cubic gallium arsenide, Ga vacancy defect (Vac_Ga), charge 0, spin 3/2, about C3v symmetry, nucleus: As with 3 Ga at 2.46 Å, with the most spin / PBEsol on HSE06 geometries (remark: not a gapped ground state in this method; the isotropic part lacks core polarization; in a test radical the isotropic part was over 25% off the all-electron value) / A_iso(⁷⁵As) 96.6 MHz / b(⁷⁵As) (anisotropic hf term, A∥ = a + 2b) 47.0 MHz